Computed values

formula  symmetry  system  method  result
AgAlSnSe4  I-4, No. 82  (110) surface  r2SCAN+rVV10  surface formation energy 0.68 J m⁻²
Zn2SiO4 phase III  -  -  DFT-HSE06  minimum vertical separation between the two lowest conduction bands near the CBM (HSE06, up to 5 eV) 1.68 eV